Computed values

LAK on r²SCAN geometries run on InGaZnO4 in the amorphous state, O atom (bonded to 1 In, 1 Ga and 2 Zn; 2.97 Å from the defect) at an O vacancy holding one H (charge +1; as H on metal; the missing O was bonded to 1 In and 2 Zn; nearest metals Zn at 2.0 Å, In at 2.1 Å, Zn at 2.3 Å, Ga at 2.8 Å and Ga at 3.0 Å) (remark: such values missed their lab check; a learned potential made the glass) finished: NQCC C_Q for ¹⁷O = 3.30 MHz
HSE06 on r²SCAN geometries run on amorphous In-Ga-Zn-O (In:Ga:Zn = 2:1:2), O atom (bonded to 1 Ga and 2 Zn; to 2 Ga and 1 Zn without the defect; 2.90 Å from the defect) at an O vacancy holding one H (charge +1; as H on metal; the missing O was bonded to 1 In and 2 Ga; nearest metals Ga at 2.1 Å, Ga at 2.4 Å, In at 2.7 Å, Zn at 3.2 Å and Zn at 3.2 Å) (remark: such values missed their lab check; a learned potential made the glass) finished: NQCC C_Q for ¹⁷O = 4.62 MHz
HSE06 on r²SCAN geometries run on amorphous In-Ga-Zn-O (In:Ga:Zn = 3:1:2), O atom (bonded to 2 In and 1 Ga; to 2 In, 1 Ga and 1 Zn without the defect; 3.02 Å from the defect) at an O vacancy (charge +2; the missing O was bonded to 3 In and 1 Zn; nearest metals In at 2.4 Å, In at 2.4 Å, In at 2.4 Å, Zn at 2.9 Å and In at 3.2 Å) (remark: such values missed their lab check; a learned potential made the glass) finished: NQCC C_Q for ¹⁷O = -3.27 MHz
r2SCAN meta-GGA run on amorphous In-Ga-Zn oxide (In:Ga:Zn = 4:2:3), O atom (bonded to 3 In and 1 Zn; 3.04 Å from the defect) at an O vacancy holding one H (charge -1; as H on metal; the missing O was bonded to 2 In and 1 Ga; nearest metals Ga at 1.7 Å, In at 2.1 Å, Zn at 2.7 Å, In at 3.4 Å and Zn at 3.5 Å) (remark: such values missed their lab check; a learned potential made the glass; it may ionize in a larger cell; metals trap two of the electrons, and in HSE06 such forms are almost never as stable as charge +1; includes a lasting rearrangement of the glass; the sign means little, as η is near 1) finished: NQCC C_Q for ¹⁷O = -2.39 MHz, asymmetry η_Q of the quadrupole coupling tensor = 0.95
r²SCAN with semicore states run on amorphous In-Ga-Zn-O (In:Ga:Zn = 10:1:1), O atom (bonded to 4 In at 2.09 to 2.30 Å), pristine, quenched model 3 (remark: such values missed their lab check; a learned potential made the glass) finished: NQCC C_Q for ¹⁷O = -2.79 MHz
HSE06 on r²SCAN geometries run on amorphous In-Ga-Zn oxide (In:Ga:Zn = 1:3:6), O atom (bonded to 4 Zn at 1.90 to 1.98 Å), defect-free, quenched sample 2 (remark: such values missed their lab check; a learned potential made the glass) finished: NQCC C_Q for ¹⁷O = 1.87 MHz
LAK on r²SCAN geometries run on amorphous In-Ga-Zn oxide (In:Ga:Zn = 1:3:2), O atom (bonded to 2 Ga and 1 Zn; 2.84 Å from the defect) at an O vacancy holding one H (charge +1; as H on metal; the missing O was bonded to 3 Ga; nearest metals Ga at 1.7 Å, Ga at 2.0 Å, Ga at 2.2 Å, Ga at 3.5 Å and Ga at 3.5 Å) (remark: such values missed their lab check; a learned potential made the glass) finished: NQCC C_Q for ¹⁷O = 4.69 MHz
LAK on r²SCAN geometries run on amorphous In-Ga oxide (In:Ga = 1:1), O atom (bonded to 3 In; 2.95 Å from the defect) at an O vacancy holding one H (charge -1; as H on metal; the missing O was bonded to 3 In; nearest metals In at 1.7 Å, In at 1.9 Å, In at 2.4 Å, Ga at 3.4 Å and In at 3.4 Å) (remark: such values missed their lab check; a learned potential made the glass; metals trap two of the electrons, and in HSE06 such forms are almost never as stable as charge +1) finished: NQCC C_Q for ¹⁷O = 3.41 MHz